Mn2BiP (manganese bismuth phosphide) (P6_3/mmc) was studied in r2SCAN, where its formation energy from the elements equals -0.25 eV per atom.

lithium hafnate (C2/m) was studied in r2SCAN, where its mean atomic volume equals 10.1 A^3/atom.

CaMgFeAs2 (P3m1) was studied in r2SCAN, where its ρ_calc equals 4.13 g cm⁻³ and its atomisation energy per atom equals 3.61 eV per atom.

LaMnSbO (P4/nmm) was studied in r²SCAN+rVV10, where its formation energy from the elements equals -2.04 eV per atom.

CsFe2AsS (I4mm) was studied in r2SCAN, where its formation energy from the elements equals -0.62 eV per atom.

Sc2Ni6B (Fm-3m) was studied in r2SCAN (remark: the magnetic order is undecided), where its net magnetic moment μ equals 0.09 μB/atom.

iron(III) fluoride (P-62c) was studied in r²SCAN+U, where its highest magnetic moment on any atom equals 4.07 μ_B, its μ_0M equals 0.00 T and its magnetic energy difference ΔE = E_other − E_FM (lowest-energy other order) equals -132 meV per magnetic atom. As measured, FeF3 (R-3c) has a saturation magnetisation of 0.004 T (300 K). As measured, FeF3 (pyrochlore, Fd-3m) has an ordered moment of 3.32 μB (for Fe, neutron diffraction).

Within r2SCAN, 9R-CsCoF3 is found to have a minimum matching area on Fe(001) within 2% lattice mismatch of 123 Å² and an epitaxial strain on Fe(001) (best simple match) of 7.5 %.

MnSbO (P4/nmm) was studied in r²SCAN+rVV10, where its ρ_calc equals 5.50 g cm⁻³, its energy above the lowest-energy combination of other phases equals 136 meV per atom, its atomisation energy per atom equals 4.18 eV per atom and its DOS at the Fermi level equals 0.26 per eV per atom.

Within r2SCAN, Sc2N (scandium nitride) (R-3m) is found to have a net magnetic moment μ of 0.00 μB/atom.

CaZnOSe (P6_3mc) was studied in r2SCAN, where its misfit strain for the best symmetry-preserving match to Si(111) equals 0.3 %, its minimum matching area on Si(111) within 2% lattice mismatch equals 13 Å², its ε_misfit for the best simple lattice match to Si(111) without symmetry breaking equals 0.3 % and its epitaxial strain on Si(111) (best simple match) equals 0.3 %.

C1b MnNiSb was studied in r2SCAN, where its ρ_calc equals 7.65 g cm⁻³, its energy above the lowest-energy combination of other phases equals -120 meV per atom, its atomisation energy per atom equals 3.86 eV per atom and its DOS at the Fermi level equals 0.29 per eV per atom. Experiment gives it a density of 7530 kg/m³, or 7.53 g/cm³ (C1_b half-Heusler).

Within r2SCAN, intermetallic MnNiZn (P4/mmm) is found to have a net magnetic moment μ of 0.00 μB/atom.

Within r2SCAN, La2CuNiO5 (P4/mmm) is found to have a formation energy from the elements of -2.41 eV per atom.

Ba3Al2F12 (barium aluminum fluoride) (P-4m2) was studied in r2SCAN, where its calculated energy gap equals 8.26 eV.

Within r2SCAN, intermetallic ZrOs (Pm-3m) is found to have a net magnetic moment μ of 0.00 μB/atom.